First-principles data

formula  space group  case  functional  ionization energy [eV]
ordered Hg0.5Zn0.5Se  Cm  (010) surface plane, 8.3 Å slab  HISS  6.36
BeCN2  I-4m2  (100) surface, 11.8 Å film  DFT (LDA)  6.17